Task: estimate the PET-MAD-S 1.6 (machine-learned potential) result for W₃VSi₂C₆ (P3m1) (at p = 2.5 GPa) (remark: without LO-TO splitting).
Answer: ω_max(Γ) 812 cm^-1

Q: What does PET-OMAD-S (machine-learned potential) give for HfB (Cmcm) (remark: without LO-TO splitting)?
A: The ω_max(Γ) is 627 cm^-1.

Q: What does GGA-PBEsol give for Sn₂Ge₇Si₃ (P3m1) (remark: doubtful: differences from other cells or methods may come from unequal k-meshes, smearings or other settings; without LO-TO splitting)?
A: The ω_max(Γ) is 445 cm^-1.

Task: estimate the HSE06 hybrid DFT result for PtAg₃ (Pm-3m) (remark: without LO-TO splitting).
Answer: ω_max(Γ) 173 cm^-1

Task: estimate the GGA-PBEsol result for ordered Si₀.₅Ge₀.₁Sn₀.₄ (R3m) (at p = 2 GPa) (remark: without LO-TO splitting).
Answer: ω_max(Γ) 465 cm^-1

Task: estimate the r2SCAN meta-GGA result for inverse perovskite La₃InO (+2.25% [110] uniaxial strain, lateral dimensions fixed) (remark: without LO-TO splitting).
Answer: ω_max(Γ) 324 cm^-1

Q: What does PET-OMat-S+D3(BJ) (machine-learned potential) give for Hf3Zr2S6Se4 (P3m1) (at 0.5 GPa) (remark: without LO-TO splitting)?
A: The ω_max(Γ) is 343 cm^-1.

Q: What does HISS give for Ag2CO3 (P21/m) (remark: without LO-TO splitting)?
A: The ω_max(Γ) is 1617 cm^-1.

Task: estimate the HSE06 hybrid DFT result for MoPdNi₂Ge₂ (P4mm) (remark: without LO-TO splitting).
Answer: ω_max(Γ) 292 cm^-1

Task: estimate the PET-MAD-S 1.6 (machine-learned potential) result for PbHg3Te4 (P-43m) (remark: without LO-TO splitting).
Answer: ω_max(Γ) 122 cm^-1

Task: estimate the HSE06 hybrid DFT result for Au₂CdGeSe₂S₂ (P1) (remark: without LO-TO splitting).
Answer: ω_max(Γ) 412 cm^-1

Task: estimate the HSE06 hybrid DFT result for CsMg4Sb3 (P4/mmm) (at 2 GPa) (remark: without LO-TO splitting).
Answer: ω_max(Γ) 289 cm^-1

Task: estimate the GGA-PBEsol result for Ba₂LaTaO₆ (R-3) (ε_[1-100] = +0.8%, uniaxial) (remark: without LO-TO splitting).
Answer: ω_max(Γ) 770 cm^-1

Task: estimate the MACE-MPA-0 (machine-learned potential) result for Hf2IrAg (P4/mmm) (remark: without LO-TO splitting).
Answer: ω_max(Γ) 157 cm^-1

Q: What does r2SCAN meta-GGA give for Ir₂CuZn (P4mm) (ε_[100] = -0.75%, uniaxial) (remark: without LO-TO splitting)?
A: The ω_max(Γ) is 224 cm^-1.

Task: estimate the SevenNet-0 (machine-learned potential) result for Hf₂Zr₂C (P4/mmm) (remark: without LO-TO splitting).
Answer: ω_max(Γ) 465 cm^-1

Q: What does r2SCAN meta-GGA give for NbRu₅ (P-62m) (remark: without LO-TO splitting)?
A: The ω_max(Γ) is 227 cm^-1.

Task: estimate the PET-MAD-S 1.6 (machine-learned potential) result for Ga₃AlBSb₅ (R3m) (remark: without LO-TO splitting).
Answer: ω_max(Γ) 523 cm^-1

Q: What does SevenNet-0 (machine-learned potential) give for ordered Hg₀.₇₅Zn₀.₂₅S (R3m) (remark: without LO-TO splitting)?
A: The ω_max(Γ) is 287 cm^-1.

Q: What does MACE-MPA-0 (machine-learned potential) give for La₄AuGa (P4/mmm) (remark: without LO-TO splitting)?
A: The ω_max(Γ) is 117 cm^-1.

Q: What does r2SCAN meta-GGA give for Y₂CrN (R-3m) (-1.5% isotropic strain within the (0001) plane) (remark: without LO-TO splitting)?
A: The ω_max(Γ) is 378 cm^-1.

Task: estimate the r2SCAN meta-GGA result for Cs₂SnClBr₅ (I4mm) (remark: without LO-TO splitting).
Answer: ω_max(Γ) 272 cm^-1

Task: estimate the r2SCAN meta-GGA result for ordered SrMg₀.₅Zn₀.₅ (P4/mmm) (+3.38% shear, axes [100] and [001]) (remark: without LO-TO splitting).
Answer: ω_max(Γ) 171 cm^-1

Q: What does PET-OMat-S (machine-learned potential) give for TiSn₃S₇Se (R3m) (remark: without LO-TO splitting)?
A: The ω_max(Γ) is 313 cm^-1.